Simulation summary

1. C10H8CdN2O2S2 in No. 14: r2SCAN+rVV10 vibrational free energy (50 K) 185 meV/atom, vibrational free energy (100 K) 184 meV/atom, vibrational free energy (200 K) 178 meV/atom, vibrational free energy (298 K) 168 meV/atom, vibrational free energy (600 K) 115 meV/atom, vibrational free energy (1000 K) 7 meV/atom
2. Cs2SrCd2Te4 in No. 12: r2SCAN+rVV10 vibrational free energy (50 K) 13 meV/atom, vibrational free energy (100 K) 3 meV/atom, vibrational free energy (200 K) -32 meV/atom, vibrational free energy (298 K) -79 meV/atom, vibrational free energy (600 K) -268 meV/atom, vibrational free energy (1000 K) -579 meV/atom
3. RuAsP in No. 31: r2SCAN meta-GGA vibrational free energy (50 K) 48 meV/atom, vibrational free energy (100 K) 46 meV/atom, vibrational free energy (200 K) 36 meV/atom, vibrational free energy (298 K) 16 meV/atom, vibrational free energy (600 K) -84 meV/atom, vibrational free energy (1000 K) -274 meV/atom
4. SrCaMgSbAs in No. 36: r2SCAN+rVV10 vibrational free energy (50 K) 27 meV/atom, vibrational free energy (100 K) 22 meV/atom, vibrational free energy (200 K) 1 meV/atom, vibrational free energy (298 K) -32 meV/atom, vibrational free energy (600 K) -176 meV/atom, vibrational free energy (1000 K) -426 meV/atom
5. AgZn2WO6 in No. 1: r2SCAN meta-GGA vibrational free energy (50 K) 61 meV/atom, vibrational free energy (100 K) 59 meV/atom, vibrational free energy (200 K) 47 meV/atom, vibrational free energy (298 K) 27 meV/atom, vibrational free energy (600 K) -71 meV/atom, vibrational free energy (1000 K) -257 meV/atom
6. zincblende MnSe: r2SCAN meta-GGA vibrational free energy (50 K) 27 meV/atom, vibrational free energy (100 K) 22 meV/atom, vibrational free energy (200 K) -1 meV/atom, vibrational free energy (298 K) -35 meV/atom, vibrational free energy (600 K) -182 meV/atom, vibrational free energy (1000 K) -436 meV/atom
7. PtScTaO6 in No. 102: r2SCAN meta-GGA vibrational free energy (50 K) 72 meV/atom, vibrational free energy (100 K) 70 meV/atom, vibrational free energy (200 K) 62 meV/atom, vibrational free energy (298 K) 48 meV/atom, vibrational free energy (600 K) -33 meV/atom, vibrational free energy (1000 K) -194 meV/atom
8. BiAsTeSe2 in R3m: r2SCAN+rVV10 vibrational free energy (50 K) 18 meV/atom, vibrational free energy (100 K) 11 meV/atom, vibrational free energy (200 K) -18 meV/atom, vibrational free energy (298 K) -59 meV/atom, vibrational free energy (600 K) -228 meV/atom, vibrational free energy (1000 K) -513 meV/atom